Calculated properties

MnRu2 in Cmcm
functional: isotropic Eliashberg theory in PBEsol
superconducting critical temperature T_c from the isotropic Eliashberg equations: 2.3 K